Simulation summary

ordered ZrPtGa0.5Al0.5 [P-6m2] (shear strain of +6.75% between the [1-100] and [0001] directions) was studied in r²SCAN, where its density of states within about 0.2 eV of the Fermi level equals 0.581 states/eV per atom, its energy relative to the unstrained cell equals 12.15 meV/atom and its shear stress equals 3.225 GPa.
Within SCAN, Hf2NiCu3AlGa [P3m1] (ε_biax = +2.25% in the (0001) plane) is found to have a density of states within about 0.4 eV of the Fermi level of 0.385 states/eV per atom.
Within r²SCAN, La4GeZrO10 [Amm2] (cell parameters taken from La4HfZrO10) is found to have a computed smallest direct gap of 3.548 eV.
MgPt2Ga [Fm-3m] was studied in PET-OMat-S (machine-learned potential), where its volume equals 15.5 Å³ per atom.